With r2SCAN, we obtain for Sr2Pt3AuSb4 in P-4m2 a volume per atom of 23.9 Å³ per atom.
With r2SCAN+rVV10, we obtain for monoclinic Ba5Bi2P in C2/c a partial DOS of Ba 5d states at EF per eV and Ba atom of 0.087, a partial DOS of Bi 6s states at EF per eV and Bi atom of 0.003, a partial DOS of Bi 6p states at EF per eV and Bi atom of 0.032 and a partial DOS of P 3p states at EF per eV and P atom of 0.023.